Simulation summary

Ti diffusion along the Σ5 (210)[001] symmetric tilt grain boundary in fcc Cu
functional: r²SCAN
remark: this method missed its lab check; may depend on the cell's width
activation energy in the easiest direction minus the bulk's: -0.84 eV
activation energy in the easiest direction minus the bulk's, plus the segregation energy: -1.23 eV

Sn diffusion along the coincident-site Rh(111)/SiO2(0001) heterointerface (O-terminated α-quartz SiO2), coincidence-site match of 13:4 surface cells, θ = 13.9°, SiO2 strain -1.5%, -1.5%
functional: PBEsol
remark: the same calculation in r2SCAN missed its lab check; an idealized interface; metastable, as the host can rebuild around the defect; may depend on the cell's width
activation energy in the easiest direction minus the bulk's: -1.02 eV
activation energy in the easiest direction minus the bulk's, plus the segregation energy: -1.98 eV

Al diffusion along the coincidence interface of Cu(111) with two sheets of graphene, 12 surface cells on 13 of graphene, rotated 16.1°, with graphene strained by -1.5% and -1.5%
functional: RPBE+D4
remark: the same calculation in r2SCAN missed its lab check; an idealized interface; its electronic state is unsure; its dispersion energy is unsure
activation energy in the easiest direction minus the bulk's: -0.55 eV
activation energy in the easiest direction minus the bulk's, plus the segregation energy: -0.62 eV

Mo diffusion along the coincidence interface of Ru(0001) with O-terminated α-quartz SiO2(0001), coincidence-site match of 13:4 surface cells, θ = 13.9°, SiO2 strain -0.9%, -0.9%
functional: RPBE
remark: the same calculation in r2SCAN missed its lab check; an idealized interface; metastable, as the host can rebuild around the defect; a lower path may exist
activation energy in the easiest direction minus the bulk's: -1.88 eV
activation energy in the easiest direction minus the bulk's, plus the segregation energy: -2.89 eV

grain boundary diffusion of Mg along the Σ3(112)[1-10] symmetric tilt boundary of fcc Al
functional: RPBE
remark: the same calculation in r2SCAN missed its lab check; may depend on the cell's width
activation energy in the easiest direction minus the bulk's: -0.34 eV
activation energy in the easiest direction minus the bulk's, plus the segregation energy: -0.55 eV

Al interface diffusion at the Cu(111) ∥ Ti(0001) CSL interface, heterointerface cell of 4:3 surface cells at 30°, Ti lattice strained to fit by -0.6% and -0.6%
functional: RPBE
remark: the same calculation in r2SCAN missed its lab check; an idealized interface; may depend on the cell's width
activation energy in the easiest direction minus the bulk's: -0.29 eV
activation energy in the easiest direction minus the bulk's, plus the segregation energy: -0.33 eV

S diffusion along the Cu(111)/Al-terminated α-Al2O3(0001) coincidence interface, coincidence-site match of 13:4 surface cells, θ = 13.9°, Al2O3 strain -4.2%, -4.2%
functional: r²SCAN
remark: this method missed its lab check; an idealized interface; metastable, as the host can rebuild around the defect; the cell's two interfaces act on each other across the thin layer
activation energy in the easiest direction minus the bulk's: -0.02 eV
activation energy in the easiest direction minus the bulk's, plus the segregation energy: -1.35 eV

grain-boundary diffusion of S along the (11-24)[1-100] symmetric tilt boundary of hcp Ru
functional: RPBE
remark: the same calculation in r2SCAN missed its lab check; may depend on the cell's width
activation energy in the easiest direction minus the bulk's: -0.93 eV
activation energy in the easiest direction minus the bulk's, plus the segregation energy: -3.14 eV

Re diffusion along the Σ11 (113)[1-10] symmetric tilt grain boundary in fcc Ir
functional: r²SCAN
remark: this method missed its lab check; not relaxed in its magnetic state
activation energy in the easiest direction minus the bulk's: -1.91 eV
activation energy in the easiest direction minus the bulk's, plus the segregation energy: -1.96 eV